{"compound": "Mg", "space_group": "Fm-3m", "method": "LDA", "remark": "doubtful: it includes the strain energy of another functional's geometry", "energy relative to the P63/mmc structure [meV/atom]": -2.36}
{"compound": "Ag", "space_group": "R-3m", "method": "EAM (force field)", "energy relative to the P63/mmc structure [meV/atom]": 0.06}